Conduction electrons in Ag2CdGeTe3Se [Cm] was studied in HSE06 with spin–orbit coupling, where its highest power factor over relaxation time (300 K) equals 3.2 ×10¹⁰ W/(m K² s), its highest power factor over relaxation time (600 K) equals 11 ×10¹⁰ W/(m K² s) and its highest power factor over relaxation time (900 K) equals 21 ×10¹⁰ W/(m K² s). Holes in Ba2AlTaO6 [Fm-3m] was studied in r²SCAN with spin–orbit coupling, where its highest power factor over relaxation time (300 K) equals 37 ×10¹⁰ W/(m K² s), its highest power factor over relaxation time (600 K) equals 68 ×10¹⁰ W/(m K² s) and its highest power factor over relaxation time (900 K) equals 84 ×10¹⁰ W/(m K² s). Within PBEsol with spin–orbit coupling, TaNb2Mo3 [P4/mmm] is found to have a plasma energy of 7.9 eV, a root mean square Fermi speed of 0.84 ×10⁶ m/s, a coupling weighted logarithmic mean phonon energy of 21 meV, a coupling weighted root mean square phonon energy of 23 meV, a lambda times mean square phonon energy of 140 meV² and a phonon energy below which half of lambda lies of 23 meV. Ca3AlN3 [Cmce] (calculated at 300 K) was studied in DFT (r2SCAN), where its lattice thermal conductivity within one 100 nm grain (a) equals 2.8 W/(m K), its lattice thermal conductivity within one 100 nm grain (b) equals 3.8 W/(m K) and its lattice thermal conductivity within one 100 nm grain (c) equals 3.2 W/(m K). Within DFT (r2SCAN), Ca2NI [P63/mmc] (calculated at 600 K) is found to have a frequency below which heat is carried (50%) of 65 cm-1 and a frequency below which heat is carried (90%) of 203 cm-1. Within r²SCAN+U, CsFeF3 [C2/c] is found to have a rms displacement at 298 K (F, a) of 0.118 Å, a rms displacement at 298 K (F, b) of 0.119 Å and a rms displacement at 298 K (F, c) of 0.117 Å. arsenopyrite-type rhodium diantimonide was studied in HSE06 with spin–orbit coupling, where its undoped conductivity over relaxation time (300 K) equals 0.12 ×10¹⁸ per Ω m s, its undoped conductivity over relaxation time (600 K) equals 1.6 ×10¹⁸ per Ω m s and its undoped conductivity over relaxation time (900 K) equals 5.6 ×10¹⁸ per Ω m s. Within r²SCAN and r²SCAN+rVV10, ZnIn2Se2S2 [P1] is found to have a static dielectric constant of 9.6. Within r²SCAN with spin–orbit coupling, holes in Bi3NbO7 [C2221] is found to have a Seebeck coefficient at 300 K (doping 1e+18 per cm³) of 694 μV/K, a Seebeck coefficient at 300 K (doping 1e+19 per cm³) of 496 μV/K, a Seebeck coefficient at 300 K (doping 1e+20 per cm³) of 302 μV/K and a Seebeck coefficient at 300 K (doping 1e+21 per cm³) of 123 μV/K. Within r²SCAN+rVV10, ordered ZnTe0.5Se0.5 [Cm] (calculated at 600 K) is found to have a frequency below which heat is carried in 100 nm grains (50%) of 49 cm-1 and a frequency below which heat is carried in 100 nm grains (90%) of 101 cm-1. AgZn2GaSe4 [I-42m] (at 300 K) was studied in DFT (r2SCAN), where its frequency below which heat is carried (50%) equals 28 cm-1 and its frequency below which heat is carried (90%) equals 92 cm-1. CaZnCoF6 [P-31c] was studied in r²SCAN+U, where its mean on site force constant (Ca) equals 140 N/m, its mean on site force constant (Zn) equals 184 N/m, its mean on site force constant (Co) equals 219 N/m and its mean on site force constant (F) equals 102 N/m. Within r²SCAN+U+rVV10 and HSE06, manganese tetrafluoride [P21/c] is found to have an electronic permittivity of 2.71, an ionic permittivity of 2.06, a refractive index of 1.65, a birefringence of 0.111, a reflectance below the gap of 0.060 and an electronic polarisability of 5.07 Å³ per formula unit. TaMo2O8 [Cm] was studied in r²SCAN+U, where its mean on site force constant (Ta) equals 542 N/m, its mean on site force constant (Mo) equals 817 N/m and its mean on site force constant (O) equals 264 N/m. Within r²SCAN+U, Ni2Ge3O8 [C2/m] is found to have an energy above hull of 78 meV/atom and a density of 5.79 g/cm³. Within DFT (r2SCAN), Ca2VO4Cl [Pbcm] is found to have a vibrational free energy (50 K) of 62 meV/atom, a vibrational free energy (100 K) of 60 meV/atom, a vibrational free energy (200 K) of 49 meV/atom, a vibrational free energy (298 K) of 29 meV/atom, a vibrational free energy (600 K) of -67 meV/atom and a vibrational free energy (1000 K) of -251 meV/atom.